DFT results

At the LDA level, Pt4PdZn5 [P4/mmm] shows a computed bandgap of 0.00 eV.

According to PBEsol+DMFT, a slab cut parallel to the (110) plane of PtCuAl (~8 Å thick, outermost Cu replaced by Co) has a highest long-lived on-site d-electron moment in the paramagnetic (PM) phase of 1.557 Bohr magnetons, a largest instantaneous d-shell magnetic moment of 1.807 Bohr magnetons and a ratio of the quasiparticle effective mass to the band mass of 2.703.

According to PBEsol+DMFT, IrCo2 [P-3m1, trigonal] (remark: not the ground state) has a highest long-lived on-site d-electron moment in the paramagnetic (PM) phase of 0.889 Bohr magnetons and a largest instantaneous d-shell magnetic moment of 1.666 Bohr magnetons.

According to PET-OMAD-S (machine-learned potential), SrRhZn [P4/nmm, tetragonal] has a lowest zone-centre optic mode frequency (negative when imaginary) of 85.07 cm^-1.